Simulation summary

crystal; symmetry; case; functional; remark; result
ordered zinc blende InGaAs₂; -; vacancy-mediated sulfur diffusion on the arsenic sublattice, charge state +2; RPA+ on HSE06's orbitals; "The search reached its limit of time before it had tried every likely hop, so a lower path is likelier than usual; The guest and the vacancy have formal charges of one sign, so they may repel, and be kept together only by the definition; The program warned of gap_may_close; this method missed its lab check"; diffusion barrier along [0 1 0] 2.30 eV
hexagonal BN; -; aluminum interstitial migration, charge state +1; DFT (r2SCAN); this method missed its lab check; hopping barrier within the (0 0 1) plane 0.17 eV
HfO2; -; Hf migration by the vacancy mechanism, monoclinic, charge -4; RPA+ on HSE06's orbitals; not checked against measurements; migration barrier for a second-nearest-neighbor hop of 3.42 Å 3.15 eV
Si3N4; -; Be migration by the interstitial mechanism, β-phase, charge +2; RPA+ on HSE06's orbitals; this method missed its lab check; diffusion barrier along [0 0 1] 0.12 eV
fluorite-type CaF₂; Fm3̄m; aluminum interstitial migration, charge state +3; hybrid DFT (HSE06); 2 of the search's elastic bands or relaxations gave no result, which could hide a lower path; migration energy (Em) for three-dimensional transport 1.88 eV
orthorhombic K₂CuAs; Cmcm; copper interstitial migration, ion charge: 1, path: the easiest; r2SCAN+rVV10 on a learned potential's paths; -; Em 0.28 eV
wurtzite GaN; P6₃mc; argon interstitial migration, charge state 0; DFT (r2SCAN); -; "barrier to migration along the (0 0 1) plane 1.19 eV; upper bound for the barrier height of long-range 3-D migration 1.83 eV"
hexagonal La₂O₃; P3̄m1; palladium interstitial migration, charge state 0; DFT (r2SCAN); -; "barrier to migration along the (0 0 1) plane 0.16 eV; upper bound for the barrier height of long-range 3-D migration 0.93 eV"
monoclinic ZrO₂; P2₁/c; silver interstitial migration, charge state +2, unpaired electrons: 1; DFT (r2SCAN); -; migration energy (Em) for three-dimensional transport 2.67 eV
zinc blende InP; F4̄3m; nickel interstitial migration, charge state 0; hybrid DFT (HSE06); -; migration energy (Em) for three-dimensional transport 0.80 eV
wurtzite AlN; P6₃mc; boron interstitial migration, charge state +3; DFT (r2SCAN); -; "barrier to migration along the (0 0 1) plane 1.07 eV; upper bound for the barrier height of long-range 3-D migration 2.14 eV"
zircon-type ZrSiO₄; -; titanium interstitial migration, charge state +4; RPA+ on r2SCAN's orbitals; "In r2SCAN a form with the displaced host atom further from the guest, or the host further rearranged, lies up to 0.6 eV below the lowest compact form; this method missed its lab check"; diffusion barrier along [0 0 1] 0.65 eV
tetragonal SnO; P4/nmm; boron interstitial migration, charge state +1; hybrid DFT (HSE06); r2SCAN's barrier changed by +0.57 eV from the smaller supercell to the larger, so it may not be converged in the cell's size; barrier to migration along the (0 0 1) plane 1.30 eV
orthorhombic Si₂N₂O; -; fluorine interstitial migration, charge state -1; DFT (r2SCAN); this method missed its lab check; diffusion barrier along [0 0 1] 0.97 eV
bixbyite Sc₂O₃; -; carbon interstitial migration, charge state -2; RPA+ on HSE06's orbitals; this method missed its lab check; migration energy barrier for 3D percolation 1.78 eV
wurtzite ZnO; -; vacancy-mediated fluorine diffusion on the oxygen sublattice, charge state +3; RPA+ on HSE06's orbitals; "The guest and the vacancy have formal charges of one sign, so they may repel, and be kept together only by the definition; The lowest form's or the saddle's largest moves, in the smaller cell and then in HSE06, add up to over 0.8 Å, so HSE06's value is less sure; this method missed its lab check"; hopping barrier within the (0 0 1) plane 1.40 eV
bixbyite In₂O₃; -; v_{O} migration, charge state +2; hybrid DFT (HSE06); not checked against measurements; migration barrier for the shortest hop (2.81 Å) 0.85 eV
α-quartz GeO₂; -; fluorine interstitial migration, charge state +1; hybrid DFT (HSE06); this method missed its lab check; diffusion barrier along [0 0 1] 1.46 eV
Al2O3; -; Sn migration by the interstitial mechanism, corundum, charge +4; RPA+ on r2SCAN's orbitals; "1 of the search's elastic bands or relaxations gave no result, which could hide a lower path; In r2SCAN a form with the displaced host atom further from the guest, or the host further rearranged, lies up to 0.4 eV below the lowest compact form; this method missed its lab check"; migration energy barrier for 3D percolation 4.01 eV
rhombohedral YOF; R3̄m; gallium interstitial migration, charge state +1; DFT (r2SCAN); -; "barrier to migration along the (0 0 1) plane 1.52 eV; upper bound for the barrier height of long-range 3-D migration 2.28 eV"
Si; -; N migration by the vacancy mechanism, diamond-cubic, on Si's site, paired with a vacancy of Si, charge 0, unpaired electrons: 1; RPA+ on HSE06's orbitals; "The program warned of excitonic_instability at the lowest form or on the highest hop, so an electronic state may not be the lowest; The program warned of gap_may_close and lost_moment; this method missed its lab check"; migration energy barrier for 3D percolation 3.45 eV
zinc blende ZnS; -; tantalum interstitial migration, charge state +4, unpaired electrons: 1; CCSD(T) embedded in RPA+; "In r2SCAN a form with the displaced host atom further from the guest, or the host further rearranged, lies up to 0.2 eV below the lowest compact form; r2SCAN's value in the smaller cell, where this and the later corrections are taken, differs from the larger cell's by 0.21 eV; this method missed its lab check"; migration energy barrier for 3D percolation 1.04 eV
ordered crystalline InGaZnO₄; -; silicon interstitial migration, charge state +4; RPA+ on r2SCAN's orbitals; "In r2SCAN a form with the displaced host atom further from the guest, or the host further rearranged, lies up to 0.4 eV below the lowest compact form; this method missed its lab check"; diffusion barrier along [0 1 0] 1.91 eV
bixbyite Y₂O₃; -; vacancy-mediated germanium diffusion on the yttrium sublattice, charge state -2; RPA+ on HSE06's orbitals; this method missed its lab check; migration energy barrier for 3D percolation 2.56 eV
HfSiO4; I41/amd; W migration by the interstitial mechanism, zircon-type, charge +2, unpaired electrons: 2; hybrid DFT (HSE06); -; migration energy barrier along the [0 0 1] direction 1.18 eV
MnCu3; Pm-3m; Cu migration by the interstitial mechanism, path: the easiest; r2SCAN on a learned potential's paths; -; Em 0.08 eV
zinc blende CdTe; -; hydrogen interstitial migration, charge state +1; DFT (r2SCAN); this method missed its lab check; migration energy barrier for 3D percolation 0.55 eV
rutile TiO₂; P4₂/mnm; vacancy-mediated silicon diffusion on the titanium sublattice, charge state -4; hybrid DFT (HSE06); -; "migration energy (Em) for three-dimensional transport 1.68 eV; highest transition state energy for dopant hopping 1.63 eV"
LaAlO3; R-3c; Pt migration by the interstitial mechanism, rhombohedral, charge 0; hybrid DFT (HSE06); -; migration energy (Em) for three-dimensional transport 1.15 eV
zinc blende AlAs; -; ruthenium interstitial migration, charge state 0, unpaired electrons: 2; DFT (r2SCAN); -; migration energy barrier for 3D percolation 1.48 eV
hcp Ru; P6₃/mmc; vacancy-mediated niobium diffusion on the ruthenium sublattice; DFT (r2SCAN); -; "migration energy (Em) for three-dimensional transport 2.42 eV; highest transition state energy for dopant hopping 0.96 eV; Ea for diffusion 5.11 eV; vacancy formation energy (VFE) 2.89 eV; Eb (solute–vacancy, positive = attractive) 0.20 eV"
BAs; -; H migration by the interstitial mechanism, zinc-blende, charge -1; RPA+ on r2SCAN's orbitals; "r2SCAN's own value at that k-point differs by 0.32 eV from that with the cell's usual sampling, so the defect's levels disperse or its state differs; this method missed its lab check"; migration energy barrier for 3D percolation 1.09 eV